Computed values

Formula, System, Functional, Remark, Result
V₂B₃ contact on diamond(110), -, r2SCAN with HSE06 band edges, this method failed its lab check, electron barrier 4.28 eV; hole barrier 1.02 eV
Ta₀.₉Sr₀.₁O₁.₇₁N₀.₄₃ on top of InP, -, r2SCAN with hybrid band edges, a learned potential made the glass; this method failed its lab check, electron barrier 1.548 eV; hole barrier 1.48 eV
IrTe₂ contact on GaSb(001), -, r2SCAN with HSE06 band edges, this method failed its lab check, electron barrier 0.55 eV; hole barrier -0.01 eV
MgCu₂(110) on HfIr₃(110), -, r2SCAN+rVV10, -, work of separation 4.54 J/m²; shortest distance across 2.43 Å; contact potential -0.65 eV
VP(101̄0) on BiOCl(001), -, r2SCAN+rVV10, this method failed a lab check: work of separation, work of separation 0.23 J/m²
NiAl(110)/rhombohedral MoB2-structured MoB₂(101̄4) interface, -, r2SCAN+rVV10, -, work of separation 3.25 J/m²; work of adhesion (at most twice the metal's surface energy) 3.25 J/m²; contact angle 51 degrees; spacing 1.64 Å
F-43m ZnS(100) on Pa-3 SrN2O6(100), -, r2SCAN+rVV10, -, work of separation 0.64 J/m²; shortest distance across 2.25 Å; interface dipole 1.09 eV
Re(0001)/SiO₂(001) (α-cristobalite type) interface, -, r2SCAN+rVV10, the interface didn't stay intact, spacing 1.27 Å
"crystalline TiWN₂/ZrO₂, with 4.5 O/nm² at the interface", -, r2SCAN with HSE06 band edges, a learned potential made the glass; doubtful, hole barrier 3.387 eV
"CuBr(100)/BeTe(100) heterojunction, lattice match 2", -, r2SCAN+rVV10 with dielectric-dependent hybrid r2SCAN band edges, not checked against measurements, valence offset (film less substrate) -0.27 eV; conduction offset (film less substrate) -0.32 eV
Zn contact on SiGe(001), -, r²SCAN, -, interface energy 0.82 J/m²
In0.875Al0.125P/In0.75Ga0.25P on InP(001), -, HSE06 + spin-orbit coupling, -, electron barrier from the first layer into the second -0.123 eV; hole barrier from the first layer into the second -0.113 eV; calculated first layer's gap 1.573 eV; calculated second layer's gap 1.337 eV
HfS2 on Bi2Te2Se, -, r2SCAN+rVV10, -, binding energy 13.67 meV/Å²; spacing 3.478 Å; interface dipole 0.096 eV
LiPb(112̄0) on Fe₃C(010), -, r2SCAN+rVV10, -, work of separation 2.09 J/m²; shortest distance across 2.70 Å; contact potential -0.61 eV
"AlSb/InₓAl₁₋ₓSb (x = 0.1875) interface, coherently strained to (110)-oriented InAs", -, HSE06 + spin-orbit coupling, -, electron barrier from the first layer into the second -0.093 eV; hole barrier from the first layer into the second -0.163 eV; calculated first layer's gap 1.362 eV; calculated second layer's gap 1.106 eV
Hf₂Si contact on InAlAs₂(110), -, r2SCAN with HSE06 band edges, this method failed its lab check, electron barrier 0.42 eV; hole barrier 0.94 eV
Mg₂Y contact on AlGaN₂(0001), -, r2SCAN with HSE06 band edges, this method failed its lab check, electron barrier 1.36 eV; hole barrier 2.82 eV
LaAsTe(001) on MgTiO₃(0001), -, r2SCAN+rVV10, -, work of separation 1.02 J/m²; shortest distance across 2.58 Å; interface dipole 1.30 eV
Zn(0001)/ZrO₂(110) (polar orthorhombic hafnia type) interface, -, r2SCAN+rVV10, -, spacing 2.28 Å
WC(112̄0) on Ba₃SiO₅(110), -, r2SCAN+rVV10, this method failed a lab check: work of separation, work of separation 1.89 J/m²
crystalline IrNb on amorphous HfSiO4 with 4.5 O/nm² between them, -, r²SCAN, a learned potential made the glass; this method failed its lab check, effective work function 4.915 eV
V₂AlC(0001) on Sb₂AsS₂(201̄), -, r2SCAN+rVV10, -, shortest distance across 2.31 Å; interface dipole 0.52 eV
Nb(110) on tetragonal GeO₂(100), -, r2SCAN+rVV10, this method failed a lab check: work of separation, work of separation 3.81 J/m²
WSi₂(001) on Zr₅Te₄(110), -, r2SCAN+rVV10, -, work of separation 1.79 J/m²; shortest distance across 2.67 Å; contact potential 1.06 eV
ScGe₂(021) on Sn₂S₃(101), -, r2SCAN+rVV10, this method failed a lab check: work of separation, work of separation 0.43 J/m²
O as an interstitial at the interface of Ge on Si(110), 1.59×10¹⁴ per cm², HSE, -, "energy relative to the main interface site (as an interstitial, in the interior of Si) 0.03 eV; energy relative to the main interface site (as an interstitial, in the interface) 0.00 eV; energy relative to the main interface site (as an interstitial, in the interior of Ge) 1.60 eV"
β-AlGaO3/β-Al0.25Ga1.75O3 on β-Ga2O3(010), -, a dielectric-dependent hybrid + spin-orbit coupling, this method failed a lab check: barrier for holes, hole barrier from the first layer into the second -0.052 eV
TiSi(001) on Ag₂GeS₃(100), -, r2SCAN+rVV10, this method failed a lab check: work of separation, work of separation 1.62 J/m²
Pt3Sn(111) on ZrSiO4(100) (zircon structure), -, r2SCAN+rVV10 with HSE06 band edges, -, electron barrier 2.59 eV
"BaSnO₃/BaTiO₃ interface, coherently strained to (001)-oriented PbSnO₃", -, a dielectric-dependent hybrid + spin-orbit coupling, -, hole barrier from the first layer into the second -0.900 eV; calculated first layer's gap 3.334 eV; calculated second layer's gap 3.064 eV
Nd₂O₂Se(011̄1)/LaCuOSe(101) heterojunction, -, r2SCAN+rVV10 with HSE06 band edges, 4f levels left out, valence offset (film less substrate) -0.55 eV; conduction offset (film less substrate) -0.19 eV
amorphous SiO2/largely crystalline HfO2 with an oxide layer of 75% Po and 25% La, -, r2SCAN with HSE06's opening, a learned potential made the glass, calculated slab gap 3.853 eV